Computed values

[DFT (PBEsol)] Si(110) surface with all other sites capped by H, band of the antisymmetric deformation of SiH3 bonded to Ge (2 modes per cell) at the reacting site before the step SiH3* → SiH* + H2(g) (at two bonded surface atoms (Ge-SiH3 and Ge-H)), 1.3 nm² supercell (remark: not checked against measurements): infrared intensity (per cell, field normal to the surface) = 2.3 km/mol
[DFT (PBEsol)] amorphous SiO₂ slab terminated with 2.1 O-Si(CH3)3 and 2.1 OH per nm² of surface, band of the rock of CH3 bonded to Si (mixed with the antisymmetric Si-C stretch of CH3 bonded to Si; the 2nd highest in wavenumber of 3 such; 6 modes per cell), 1.5 nm² supercell (remark: not checked against measurements; one small patch, and a learned potential made the glass): infrared intensity (per cell, field normal to the surface) = 49 km/mol